Simulation summary

amorphous indium gallium oxide with an atomic In:Ga ratio of 1:5, Ga atom (bonded to 4 O; 3.67 Å from the defect) at interstitial H (charge -1; as H on metal; nearest metals Ga at 1.5 Å, Ga at 2.6 Å, Ga at 2.7 Å, In at 2.8 Å and Ga at 3.1 Å) by r²SCAN (remark: not checked against measurements; a learned potential made the glass; usually not the lowest form at this charge; includes a lasting rearrangement of the glass; without the cell's charged background, about 0.2 eV higher per unit of positive charge; with the core hole its sign may differ) -> Ga 1s binding energy shift without final-state effects, relative to the Ga average in the defect-free film -0.28 eV, initial-state ΔBE(Ga 1s) vs. the same atom without the defect 0.03 eV
amorphous indium gallium oxide with an atomic In:Ga ratio of 2:1, Ga atom (bonded to 4 O; to 5 O without the defect; 3.98 Å from the defect) at an O vacancy holding two H (charge 0; as two H on metals; the missing O was bonded to 2 In and 2 Ga; nearest metals Ga at 2.0 Å, Ga at 2.0 Å, In at 2.6 Å, In at 2.6 Å and Ga at 3.5 Å) by r²SCAN (remark: not checked against measurements; a learned potential made the glass; with the core hole its sign may differ) -> Ga 1s binding energy shift without final-state effects, relative to the Ga average in the defect-free film -0.15 eV, initial-state ΔBE(Ga 1s) vs. the same atom without the defect 0.03 eV
amorphous gallium zinc oxide with an atomic Ga:Zn ratio of 1:1, Ga atom (bonded to 4 O; 3.97 Å from the defect) at interstitial H (charge -1; as a hydroxyl; nearest metals Zn at 2.2 Å, Ga at 2.5 Å, Zn at 2.5 Å, Zn at 2.7 Å and Ga at 3.0 Å) by r²SCAN (remark: not checked against measurements; a learned potential made the glass; metals trap two of the electrons; without the cell's charged background, about 0.2 eV higher per unit of positive charge; with the core hole its sign may differ) -> Ga 1s binding energy shift without final-state effects, relative to the Ga average in the defect-free film -0.34 eV, initial-state ΔBE(Ga 1s) vs. the same atom without the defect -0.08 eV
low-density non-crystalline InGaZnO4 (mass density 4.75 g/cm³), Ga atom (bonded to 4 O; 3.62 Å from the defect) at an O vacancy (charge +2; the missing O was bonded to 3 In and 1 Ga; nearest metals In at 2.0 Å, In at 2.2 Å, Ga at 2.4 Å, In at 2.8 Å and Zn at 3.6 Å) by r²SCAN (remark: not checked against measurements; a learned potential made the glass; includes a lasting rearrangement of the glass; without the cell's charged background, about 0.2 eV higher per unit of positive charge; with the core hole its sign may differ) -> Ga 1s binding energy shift without final-state effects, relative to the Ga average in the defect-free film -0.32 eV, initial-state ΔBE(Ga 1s) vs. the same atom without the defect 0.38 eV
amorphous gallium zinc oxide with an atomic Ga:Zn ratio of 2:1, Ga atom (bonded to 5 O; 3.58 Å from the defect) at an O vacancy (charge +2; the missing O was bonded to 2 Ga and 1 Zn; nearest metals Zn at 1.9 Å, Ga at 1.9 Å, Ga at 3.0 Å, Zn at 3.3 Å and Ga at 3.5 Å) by r²SCAN (remark: not checked against measurements; a learned potential made the glass; without the cell's charged background, about 0.2 eV higher per unit of positive charge; with the core hole its sign may differ) -> Ga 1s binding energy shift without final-state effects, relative to the Ga average in the defect-free film -0.22 eV, initial-state ΔBE(Ga 1s) vs. the same atom without the defect -0.20 eV
amorphous indium gallium oxide with an atomic In:Ga ratio of 1:2, Ga atom (bonded to 4 O; 2.37 Å from the defect) at interstitial H (charge -1; as a hydroxyl; nearest metals Ga at 2.4 Å, Ga at 2.5 Å, Ga at 2.5 Å, In at 2.9 Å and Ga at 3.2 Å) by r²SCAN (remark: not checked against measurements; a learned potential made the glass; metals trap two of the electrons, and in HSE06 such forms are almost never as stable as charge +1; without the cell's charged background, about 0.2 eV higher per unit of positive charge; with the core hole its sign may differ) -> Ga 1s binding energy shift without final-state effects, relative to the Ga average in the defect-free film -0.12 eV, initial-state ΔBE(Ga 1s) vs. the same atom without the defect -0.12 eV
amorphous In-Ga-Zn-O (In:Ga:Zn = 1:4:1), Ga atom (bonded to 4 O; 2.91 Å from the defect) at interstitial H (charge -1; as H on metal; nearest metals Zn at 1.6 Å, Ga at 1.8 Å, Ga at 2.4 Å, Ga at 2.8 Å and Ga at 2.9 Å) by r²SCAN (remark: not checked against measurements; a learned potential made the glass; usually not the lowest form at this charge; includes a lasting rearrangement of the glass; without the cell's charged background, about 0.2 eV higher per unit of positive charge; with the core hole its sign may differ) -> Ga 1s binding energy shift without final-state effects, relative to the Ga average in the defect-free film 0.46 eV, initial-state ΔBE(Ga 1s) vs. the same atom without the defect 0.10 eV
amorphous gallium zinc oxide with an atomic Ga:Zn ratio of 5:1, Ga atom (bonded to 4 O; 3.55 Å from the defect) at interstitial H (charge -1; as H on metal; nearest metals Ga at 1.7 Å, Zn at 1.7 Å, Ga at 3.0 Å, Ga at 3.1 Å and Ga at 3.2 Å) by r²SCAN (remark: not checked against measurements; a learned potential made the glass; usually not the lowest form at this charge; includes a lasting rearrangement of the glass; without the cell's charged background, about 0.2 eV higher per unit of positive charge; with the core hole its sign may differ) -> Ga 1s binding energy shift without final-state effects, relative to the Ga average in the defect-free film -0.11 eV, initial-state ΔBE(Ga 1s) vs. the same atom without the defect -0.11 eV
amorphous In-Ga-Zn-O (In:Ga:Zn = 1:1:2), Ga atom (bonded to 4 O; 3.29 Å from the defect) at interstitial H (charge -1; as H on metal; nearest metals Ga at 1.7 Å, In at 1.9 Å, Zn at 2.8 Å, Zn at 2.9 Å and Zn at 3.2 Å) by r²SCAN (remark: not checked against measurements; a learned potential made the glass; usually not the lowest form at this charge; without the cell's charged background, about 0.2 eV higher per unit of positive charge; with the core hole its sign may differ) -> Ga 1s binding energy shift without final-state effects, relative to the Ga average in the defect-free film -0.03 eV, initial-state ΔBE(Ga 1s) vs. the same atom without the defect -0.07 eV
amorphous indium gallium oxide with an atomic In:Ga ratio of 1:1, Ga atom (bonded to 4 O; 3.64 Å from the defect) at interstitial H (charge -1; as H on metal; nearest metals Ga at 1.7 Å, In at 1.8 Å, Ga at 2.7 Å, In at 3.1 Å and Ga at 3.3 Å) by r²SCAN (remark: not checked against measurements; a learned potential made the glass; usually not the lowest form at this charge; includes a lasting rearrangement of the glass; without the cell's charged background, about 0.2 eV higher per unit of positive charge; with the core hole its sign may differ) -> Ga 1s binding energy shift without final-state effects, relative to the Ga average in the defect-free film 0.24 eV, initial-state ΔBE(Ga 1s) vs. the same atom without the defect 0.14 eV
Ga2O3 in the amorphous state, Ga atom (bonded to 4 O; 3.48 Å from the defect) at an O vacancy holding two H (charge +2; as one H on metal and a hydroxyl; the missing O was bonded to 3 Ga; nearest metals Ga at 1.7 Å, Ga at 2.1 Å, Ga at 2.9 Å, Ga at 3.3 Å and Ga at 3.4 Å) by r²SCAN (remark: not checked against measurements; a learned potential made the glass; without the cell's charged background, about 0.2 eV higher per unit of positive charge; with the core hole its sign may differ) -> Ga 1s binding energy shift without final-state effects, relative to the Ga average in the defect-free film -0.04 eV, initial-state ΔBE(Ga 1s) vs. the same atom without the defect 0.02 eV
amorphous In-Ga-Zn-O (In:Ga:Zn = 3:2:1), Ga atom (with a share of the trapped electrons; neighbours O at 1.87, 1.90 and 2.02 Å; nearest metal Zn at 2.52 Å; 3.63 Å from the defect) at interstitial H (charge -1; as a hydroxyl; nearest metals Ga at 2.4 Å, In at 2.8 Å, Zn at 2.9 Å, Zn at 3.0 Å and Ga at 3.6 Å) by r²SCAN (remark: not checked against measurements; a learned potential made the glass; it may ionize in a larger cell; metals trap two of the electrons, and in HSE06 such forms are almost never as stable as charge +1; includes a lasting rearrangement of the glass; without the cell's charged background, about 0.2 eV higher per unit of positive charge; with the core hole its sign may differ) -> Ga 1s binding energy shift without final-state effects, relative to the Ga average in the defect-free film -0.08 eV, initial-state ΔBE(Ga 1s) vs. the same atom without the defect -0.11 eV